Calculated properties

Crystal	Symmetry	Functional	Result
Zn2OS	I-42d	r2SCAN meta-GGA	magnitude of e²qQ/h at the O site 1.34 MHz; highest nuclear quadrupole resonance frequency of oxygen 0.402 MHz; EFG tensor eigenvalue Vzz for S -2.70 ×10²¹ V/m²; EFG asymmetry parameter η at the S site 0.00; magnitude of e²qQ/h at the S site 4.54 MHz; highest nuclear quadrupole resonance frequency of sulfur 2.27 MHz
Cu2ZnSnTe3Se	Cm	r²SCAN+rVV10	magnitude of e²qQ/h at the Zn site 1.99 MHz; highest nuclear quadrupole resonance frequency of zinc 0.589 MHz; EFG tensor eigenvalue Vzz for Sn 2.60 ×10²¹ V/m²; EFG asymmetry parameter η at the Sn site 0.65; EFG tensor eigenvalue Vzz for Se 22.6 ×10²¹ V/m²; EFG asymmetry parameter η at the Se site 0.39
BaZrIr	P4/nmm	r2SCAN meta-GGA	magnitude of e²qQ/h at the Zr site 31.4 MHz; highest nuclear quadrupole resonance frequency of zirconium 9.42 MHz
Rb2Li2USe4	C2/m	r²SCAN+rVV10	magnitude of e²qQ/h at the Li site 0.035 MHz; highest nuclear quadrupole resonance frequency of lithium 0.018 MHz
KLiAgI3	P2_1/m	r²SCAN+rVV10	magnitude of e²qQ/h at the Li site 0.036 MHz; highest nuclear quadrupole resonance frequency of lithium 0.020 MHz; EFG tensor eigenvalue Vzz for Ag 2.77 ×10²¹ V/m²; EFG asymmetry parameter η at the Ag site 0.67
YRh2PdB	P4/mmm	r2SCAN meta-GGA	magnitude of e²qQ/h at the Pd site 85.5 MHz; highest nuclear quadrupole resonance frequency of palladium 25.7 MHz; EFG tensor eigenvalue Vzz for B 0.40 ×10²¹ V/m²; EFG asymmetry parameter η at the B site 0.00; magnitude of e²qQ/h at the B site 0.397 MHz; highest nuclear quadrupole resonance frequency of boron 0.199 MHz
RbCaCoCl5	C2/c	r²SCAN+U+rVV10	magnitude of e²qQ/h at the Ca site 3.16 MHz; highest nuclear quadrupole resonance frequency of calcium 0.674 MHz; EFG tensor eigenvalue Vzz for Co -1.76 ×10²¹ V/m²; EFG asymmetry parameter η at the Co site 0.75; magnitude of e²qQ/h at the Co site 17.8 MHz; highest nuclear quadrupole resonance frequency of cobalt 3.59 MHz
Hf2NbFe5B2	P4/mbm	r2SCAN meta-GGA	magnitude of e²qQ/h at the Nb site 9.82 MHz; highest nuclear quadrupole resonance frequency of niobium 1.64 MHz; EFG tensor eigenvalue Vzz for B -0.13 ×10²¹ V/m²; EFG asymmetry parameter η at the B site 0.78; magnitude of e²qQ/h at the B site 0.127 MHz; highest nuclear quadrupole resonance frequency of boron 0.070 MHz
Ta2RuB2	P4/mnc	r2SCAN meta-GGA	magnitude of e²qQ/h at the Ru site 52.5 MHz; highest nuclear quadrupole resonance frequency of ruthenium 15.7 MHz; EFG tensor eigenvalue Vzz for B -0.37 ×10²¹ V/m²; EFG asymmetry parameter η at the B site 0.14; magnitude of e²qQ/h at the B site 0.360 MHz; highest nuclear quadrupole resonance frequency of boron 0.181 MHz
CaPdAlGe2	I-4m2	r2SCAN meta-GGA	magnitude of e²qQ/h at the Pd site 34.4 MHz; highest nuclear quadrupole resonance frequency of palladium 10.3 MHz; EFG tensor eigenvalue Vzz for Al -0.95 ×10²¹ V/m²; EFG asymmetry parameter η at the Al site 0.00; magnitude of e²qQ/h at the Al site 3.38 MHz; highest nuclear quadrupole resonance frequency of aluminum 1.01 MHz
Au4ZnIn	P2_1/m	r2SCAN meta-GGA	magnitude of e²qQ/h at the In site 76.9 MHz; highest nuclear quadrupole resonance frequency of indium 12.5 MHz
strontium digermanide	R-3m	r2SCAN meta-GGA	magnitude of e²qQ/h at the Ge site 43.3 MHz; highest nuclear quadrupole resonance frequency of germanium 7.22 MHz